We ran r2SCAN meta-GGA on Pd2LaBaP2 (P2_1) and found that its calculated band gap is 0.00 eV.
We ran G0W0@r²SCAN (with r²SCAN's spin-orbit coupling added) on K4HgAs2 (R-3m) and found that its calculated least direct gap by G0W0 with spin-orbit coupling is 1.87 eV and its calculated excess of the least direct gap over the band gap by G0W0 with spin-orbit coupling is 0.00 eV.
When AlIr2Y (R-3m) is calculated with r2SCAN meta-GGA, the net moment is 0.00 μB/atom.
We ran r2SCAN meta-GGA on SnTa3 (Pm-3n) and found that its net moment is 0.00 μB/atom.
When Ti4CNF4 (P2/m) is calculated with r²SCAN+rVV10, the volume is 11.0 Å³/atom.
We ran vdW-DF3-opt2 on NO3Cl (P21/m) and found that its energy of formation is -0.22 eV/atom.
When LiBH4 (Cc) is calculated with r2SCAN meta-GGA, the net moment is 0.00 μB/atom.
We ran r2SCAN meta-GGA on Ag2SrGeS4 (I-42m) and found that its density is 4.64 g/cm³ and its energy above competing phases is -31 meV/atom. As measured, it has a density of 4.688 g/cm³ (tetragonal, calculated from X-ray cell).
We ran r2SCAN meta-GGA on WMgCa2O6 (R3) and found that its electronic permittivity by r2SCAN is 4.07.
When CaSrSeS3 (C2) is calculated with a calculation of effective masses (r²SCAN on HSE06+D3's structure, without spin-orbit coupling), the mean hole mass in r2SCAN is 0.48 mₑ, the density-of-states mass of the electrons is 1.38 mₑ, the electron mass in the lightest direction is 0.21 mₑ, the electron mass in the heaviest direction is 2.04 mₑ, the electrons' distance to the next band at their edge is 0.83 eV and the density-of-states mass of the holes is 0.60 mₑ.
When Tl2SnF6 (P-3m1) (window: 120 400) is calculated with DFT (PBEsol), the strongest Raman line between 120 and 400 cm⁻¹ is 206 cm⁻¹, the scattering efficiency of the strongest Raman line between 120 and 400 cm⁻¹ is 38.2 10⁻⁹ per cm and steradian, the scattering efficiency of all the Raman lines between 120 and 400 cm⁻¹, longitudinal ones aside is 40.4 10⁻⁹ per cm and steradian, the share of the strongest Raman line between 120 and 400 cm⁻¹ in the spectrum's area is 12 % and the highest vibration at Γ, without the longitudinal shift is 533 cm⁻¹.
We ran the learned potential PET-MAD, at its own relaxed structure and not DFT's on Mo2CP (P63/mmc) and found that its volume in a learned potential, at its own relaxed structure is 12.59 Å³ per atom, its formation energy in a learned potential, at its own relaxed structures is -0.239 eV per atom and its energy above rivals in a learned potential, at its own relaxed structures is 182 meV per atom.
We ran HSE06 hybrid DFT on NbPSe (Immm) and found that its energy of formation is -0.86 eV/atom.
We ran r2SCAN meta-GGA on TaBaN2 (P4/nmm) and found that its volume is 17.2 Å³/atom.
When AuAgRa (P-6m2) is calculated with r2SCAN meta-GGA, the net moment is 0.00 μB/atom.
We ran r2SCAN meta-GGA on TaSr3NaO6 (R-3c) (remark: without LO-TO splitting) and found that its top optical phonon is 724 cm-1.